Simulation summary

r2SCAN-D4//ωB97X-D3(BJ) gives the gas-phase protolysis MoO2(acac)2 + (CH3)3CNH2 → MoO2((CH3)3CNH)(acac) + Hacac (Hacac: acetylacetone (enol), acac: acetylacetonate) (remark: the same calculation in ωB97M-V missed its lab check on transition metals' reaction enthalpies) a reaction enthalpy ΔH$_{r}$ (298 K) of 60.9 kJ/mol.